First-principles data

r²SCAN run on CsBiUO6 in #74 finished: magnitude of C_Q(Bi) = 140 MHz, highest nuclear quadrupole resonance frequency of bismuth = 23.3 MHz, zz component of the U electric-field-gradient tensor in its principal axis system = -23.8 ×10²¹ V/m², EFG asymmetry (U) = 1
r²SCAN run on Ca2AgAl6 in #12 finished: absorptive part of the interband relative permittivity at 3 eV = 15, absorptive part of the interband relative permittivity at 5 eV = 3.9
r²SCAN run on TlAl(CO3)2 in #148 finished: electron occupation of the 2p subshell per carbon atom = 1.4, occupied C 2p band center relative to the valence band maximum = -6.33 eV, electron occupation of the 2p subshell per oxygen atom = 4.8, occupied O 2p band center relative to the valence band maximum = -3.39 eV
r²SCAN run on Sc2Rh5AlB2 in #127 finished: zz component of the Sc electric-field-gradient tensor in its principal axis system = -1.87 ×10²¹ V/m², EFG asymmetry (Sc) = 0.67, magnitude of C_Q(Sc) = 9.93 MHz, highest nuclear quadrupole resonance frequency of scandium = 2.03 MHz, zz component of the Al electric-field-gradient tensor in its principal axis system = 1.36 ×10²¹ V/m², EFG asymmetry (Al) = 0.00
r²SCAN run on Gd3CoNi in C2/m finished: electron occupation of the 3d subshell per nickel atom = 8.9, normalized first moment of the occupied Ni 3d projected density of states about E_F = -1.89 eV
r²SCAN+U run on Na2Mn3O7 in #2 finished: shear modulus G = 33.6 GPa, modulus of elasticity in tension = 89.9 GPa, Poisson ratio = 0.34, mass density = 3.91 g/cm^3, bulk modulus (K) = 82.4 GPa, elastic anisotropy (universal index) = 21
HSE06 run on RbSrDyCl6 in P-31c (remark: 4f levels left out) finished: calculated band gap E_g = 6.93 eV
r²SCAN run on GaSiO3 in #162 finished: n-type DOS effective mass = 0.42 mₑ, effective DOS N_c (T = 300 K) = 6.9e+18 cm^-3, E_CB2 − E_CB1 = 1.92 eV, hole eff. mass = 0.66 mₑ, hole density-of-states effective mass = 0.89 mₑ, effective valence band density of states (300 K) = 2.1e+19 cm^-3
r²SCAN run on Ta2O5 (tantalum pentoxide) in #63 finished: shear modulus G = 36.9 GPa, modulus of elasticity in tension = 101 GPa, Poisson ratio = 0.36, mass density = 7.47 g/cm^3, bulk modulus (K) = 112 GPa, elastic anisotropy (universal index) = 2.9; vs measured: Ta2O5 (phase not stated): shear modulus = 58 GPa (effective C44 of textured sputtered film, surface acoustic waves), Young's modulus = 144 GPa (film, dual ion beam sputtered, after annealing), Poisson's ratio = 0.29 (film); Ta2O5 (rhombic): density = 8.2 g/cm³
r²SCAN run on SrCuHgF6 in C2 finished: conduction-band effective mass = 36.00 mₑ
r²SCAN run on Sr3Ag2Ga4 in C2/m finished: abs. cross section per particle volume (small sphere in water, 400–700 nm) = 35 μm²/μm³, abs. cross section per particle volume (small sphere in water, 700–1350 nm) = 5.4 μm²/μm³
r²SCAN run on PdSn3 in Cmce finished: width of the energy range where the principal components of Re ε differ in sign = 0.00 eV, average interband ε₂ between 800 and 2500 nm = 66